Simulation summary

r2SCAN predicts that monoclinic Cu2La8Pt (C2/m, monoclinic) has a stiffness coefficient c44 of 18.7 GPa, a stiffness coefficient c55 of 6.3 GPa, a stiffness coefficient c66 of 23.5 GPa, a stiffness coefficient c15 of 2.5 GPa, a stiffness coefficient c25 of -0.1 GPa and a stiffness coefficient c35 of -3.6 GPa.

r2SCAN+rVV10 predicts that triclinic C12H9ClN4OS (P-1, triclinic) has a stiffness coefficient c45 of 0.9 GPa, a stiffness coefficient c46 of 5.1 GPa and a stiffness coefficient c56 of -1.0 GPa.

r2SCAN+rVV10 gives rhombohedral AgSe6Sn3 (R3, rhombohedral) a stiffness coefficient c15 of 0.7 GPa.

r2SCAN predicts that orthorhombic CMgZr3 (Cmcm, orthorhombic) has a stiffness coefficient c44 of 75.3 GPa, a stiffness coefficient c55 of 65.7 GPa and a stiffness coefficient c66 of 36.1 GPa.

r2SCAN gives tetragonal CuSc2Zr (P4/mmm, tetragonal) a stiffness coefficient c11 of 140 GPa, a stiffness coefficient c12 of 44.3 GPa, a stiffness coefficient c13 of 59.5 GPa, a stiffness coefficient c33 of 114 GPa, a stiffness coefficient c44 of 50.1 GPa and a stiffness coefficient c66 of 29.9 GPa.

r2SCAN predicts that orthorhombic BaPRh (Cmce, orthorhombic) has a stiffness coefficient c44 of 51.7 GPa, a stiffness coefficient c55 of 13.2 GPa and a stiffness coefficient c66 of 11.3 GPa.

r2SCAN gives triclinic Cu2Pd13 (P-1, triclinic) a stiffness coefficient c11 of 271 GPa, a stiffness coefficient c12 of 130 GPa, a stiffness coefficient c13 of 143 GPa, a stiffness coefficient c22 of 284 GPa, a stiffness coefficient c23 of 128 GPa and a stiffness coefficient c33 of 272 GPa.

r2SCAN+U predicts that monoclinic dicobalt diphosphate (P21/c, monoclinic) has a stiffness coefficient c44 of 70.2 GPa, a stiffness coefficient c55 of 75.7 GPa, a stiffness coefficient c66 of 73.9 GPa, a stiffness coefficient c15 of 10.8 GPa, a stiffness coefficient c25 of 4.5 GPa and a stiffness coefficient c35 of 17.4 GPa.

r2SCAN gives tetragonal Ag2CaZn2 (I4/mmm, tetragonal) a stiffness coefficient c11 of 70.9 GPa, a stiffness coefficient c12 of 54.7 GPa, a stiffness coefficient c13 of 63.0 GPa, a stiffness coefficient c33 of 92.8 GPa, a stiffness coefficient c44 of 24.7 GPa and a stiffness coefficient c66 of 27.8 GPa.

r2SCAN+rVV10 gives Ga4SnSe7 (Pc) a stiffness coefficient c44 of 16.9 GPa, a stiffness coefficient c55 of 11.0 GPa, a stiffness coefficient c66 of 14.8 GPa, a stiffness coefficient c15 of -0.2 GPa, a stiffness coefficient c25 of -0.5 GPa and a stiffness coefficient c35 of -4.1 GPa.

r2SCAN+U gives CuCrO2 (P63/mmc) a stiffness coefficient c11 of 241 GPa, a stiffness coefficient c12 of 82.2 GPa, a stiffness coefficient c13 of 135 GPa, a stiffness coefficient c33 of 495 GPa and a stiffness coefficient c44 of 31.8 GPa.

r2SCAN+rVV10 gives hexagonal Rb2Te2 (P-62m, hexagonal) a stiffness coefficient c11 of 23.5 GPa, a stiffness coefficient c12 of 13.9 GPa, a stiffness coefficient c13 of 8.0 GPa, a stiffness coefficient c33 of 21.2 GPa and a stiffness coefficient c44 of 8.3 GPa.

r2SCAN predicts that monoclinic BiS6Sc3 (P21/m, monoclinic) has a stiffness coefficient c46 of -1.8 GPa.

r2SCAN predicts that tetragonal Ga4InPt3Sr2 (P-4m2, tetragonal) has a stiffness coefficient c11 of 121 GPa, a stiffness coefficient c12 of 65.4 GPa, a stiffness coefficient c13 of 82.4 GPa, a stiffness coefficient c33 of 139 GPa, a stiffness coefficient c44 of 36.2 GPa and a stiffness coefficient c66 of 20.2 GPa.

r2SCAN predicts that Ca2MgPd4Sb3 (P-4m2) has a stiffness coefficient c11 of 115 GPa, a stiffness coefficient c12 of 47.5 GPa, a stiffness coefficient c13 of 80.3 GPa, a stiffness coefficient c33 of 122 GPa, a stiffness coefficient c44 of 14.2 GPa and a stiffness coefficient c66 of 22.2 GPa.

r2SCAN+rVV10 gives triclinic C14H24N6Rb2 (P-1, triclinic) a stiffness coefficient c24 of -0.8 GPa, a stiffness coefficient c25 of 0.6 GPa, a stiffness coefficient c26 of 4.5 GPa, a stiffness coefficient c34 of 0.7 GPa, a stiffness coefficient c35 of 0.0 GPa and a stiffness coefficient c36 of -2.7 GPa.